- am-InGaZnO₄, O atom (bonded to 1 In, 1 Ga and 2 Zn; 3.07 Å from the defect) at an O vacancy (charge +2; the missing O was bonded to 1 In, 2 Ga and 1 Zn; nearest metals Ga at 2.3 Å, In at 2.4 Å, Ga at 2.5 Å, Ga at 2.8 Å and Zn at 2.9 Å): HSE06 on r2SCAN geometries (remark: such values missed their lab check; a learned potential made the glass) ¹⁷O quadrupole coupling C_Q (eQV_zz/h) 3.21 MHz